Calculated properties

rhombohedral Ti4WC5 (#166) was studied in PBE, where its density of states within about 0.2 eV of the Fermi energy equals 0.251 states/eV per atom. A sheet of WReO6 (isotropic in-plane strain of +1.2%) was studied in r2SCAN (remark: doubtful), where its density of states within about 0.2 eV of the Fermi energy equals 0.196 states/eV per atom.